Crystal & Symmetry & Case & Method & Remark & Formation energy [eV] \\
\hline
tetragonal ScPt$_{12}$Sn$_{3}$ & P4/mmm & neutral H$_{i}$, 32-atom cell, μ$_{i}$ = μ$_{i}$(pure element) & PET-MAD-S 1.6 (machine-learned potential) & - & 0.7 \\
γ1-Cu$_{9}$Al$_{4}$ & - & neutral v$_{Cu}$ (site 4 of 6), supercell size: 52 atoms, chemical potential limit: Al-rich & r²SCAN+D4 & doubtful & 0.6 \\
Co7Ni5 & Pmm2 & neutral Ni vacancy (next to 5 Co and 7 Ni), 36-atom cell, Ni-rich & r2SCAN & doubtful: it includes the strain energy of another functional's geometry & 1.6 \\
cubic ZrIrPdAl & F$\bar{4}$3m & neutral v$_{Al}$, 32-atom cell, μ$_{i}$ = μ$_{i}$(pure element) & MACE-MPA-0 (machine-learned potential) & - & 2.3 \\
trigonal Pt$_{5}$SSe$_{8}$Te & P3m1 & neutral v$_{Pt}$ (site 2 of 5), 45-atom cell, μ$_{i}$ = μ$_{i}$(pure element) & rev-vdW-DF2 & - & 2.4 \\
orthorhombic Sc$_{2}$IrCrO$_{8}$ & Cmmm & neutral Ir$_{Sc}$, 24-atom cell, μ$_{i}$ = μ$_{i}$(pure element) & mBEEF & doubtful: it includes the strain energy of another functional's geometry & 6.3 \\
tetragonal ZrTiGe$_{2}$Te$_{2}$ & P4mm & neutral v$_{Ge}$, 24-atom cell, μ$_{i}$ = μ$_{i}$(pure element) & PBEsol & - & 1.8 \\
tetragonal AgCuPS$_{4}$ & I$\bar{4}$ & neutral S$_{Ag}$, 35-atom cell, μ$_{i}$ = μ$_{i}$(pure element) & r²SCAN+D4 & doubtful: it includes the strain energy of another functional's geometry & 1.4 \\
HgGa2S2Se2 & P1 & neutral S vacancy (site 2 of 2), 35-atom cell, from the pure elements & r2SCAN & - & 2.2 \\
monoclinic InGa$_{5}$P$_{6}$ & P2 & neutral In$_{Ga}$ (site 1 of 3), 24-atom cell, μ$_{i}$ = μ$_{i}$(pure element) & SOGGA & - & 0.6 \\
tetragonal YRhPtSi$_{2}$ & I$\bar{4}$m2 & neutral v$_{Si}$, 25-atom cell, μ$_{i}$ = μ$_{i}$(pure element) & HSE06 & doubtful: it includes the strain energy of another functional's geometry & 2.5 \\
monoclinic Fe$_{7}$Pt$_{3}$Ni$_{2}$ & P2/m & neutral O$_{i}$, 24-atom cell, μ$_{i}$ = μ$_{i}$(pure element) & N12 & doubtful: it includes the strain energy of another functional's geometry & -1.5 \\
tetragonal Fr$_{2}$AgAuCl$_{6}$ & I4/mmm & neutral v$_{Cl}$ (next to 1 Ag), 30-atom cell, μ$_{i}$ = μ$_{i}$(pure element) & BEEF-vdW & doubtful: it includes the strain energy of another functional's geometry & 1.4 \\
orthorhombic Au$_{5}$Cu$_{3}$ & Cmmm & neutral v$_{Au}$ (site 2 of 3), supercell size: 32 atoms, chemical potential limit: Au-rich & r2SCAN & - & 0.9 \\
orthorhombic SnSi$_{11}$ & C222 & neutral Sn$_{Si}$ (site 5 of 5), supercell size: 24 atoms, chemical potential limit: Sn-rich & r2SCAN & - & 0.8 \\
monoclinic Mg$_{2}$AsPO$_{7}$ & Cm & neutral v$_{O}$ (site 5 of 5), 55-atom cell, μ$_{i}$ = μ$_{i}$(pure element) & PBEsol & - & 2.5 \\
cubic Y$_{2}$CoZn & Fm$\bar{3}$m & neutral v$_{Y}$, 32-atom cell, μ$_{i}$ = μ$_{i}$(pure element) & r²SCAN+rVV10 & doubtful: the cells may be in different spin or electronic states, so their differences needn't come from the stated change & 3.1 \\
V2MoCr & Fm-3m & neutral V-on-Cr antisite, 32-atom cell, from the pure elements & r2SCAN & - & -0.2 \\
tetragonal Pt$_{5}$AgZn$_{4}$ & P4/mmm & neutral Ag$_{Pt}$ (site 3 of 3), 40-atom cell, μ$_{i}$ = μ$_{i}$(pure element) & SOGGA & doubtful: it includes the strain energy of another functional's geometry & 0.2 \\
trigonal Hf$_{3}$Ti$_{2}$VN$_{6}$ & P3m1 & neutral Va$_{N}$ (site 4 of 6), 48-atom cell, μ$_{i}$ = μ$_{i}$(pure element) & r²SCAN+rVV10 & doubtful: it includes the strain energy of another functional's geometry & 2.6 \\
monoclinic InGa$_{3}$Al$_{4}$As$_{8}$ & Pm & neutral v$_{As}$ (site 7 of 8), 64-atom cell, μ$_{i}$ = μ$_{i}$(pure element) & r2SCAN & - & 3.5 \\
clausthalite (lead(II) selenide) & - & neutral v$_{Se}$, supercell size: 32 atoms, chemical potential limit: Pb-rich & BEEF-vdW & doubtful: it includes the strain energy of another functional's geometry & 1.2 \\
tetragonal PtNi$_{4}$ & I4/m & neutral v$_{Ni}$, supercell size: 30 atoms, chemical potential limit: Ni-rich & HSE06 & doubtful: it includes the strain energy of another functional's geometry & 0.7 \\
triclinic silver(I) arsenate (Ag$_{3}$AsO$_{4}$) & P$\bar{1}$ & neutral v$_{O}$ (site 3 of 4), 32-atom cell, μ$_{i}$ = μ$_{i}$(pure element) & MACE-MPA-0 (machine-learned potential) & - & 1.9 \\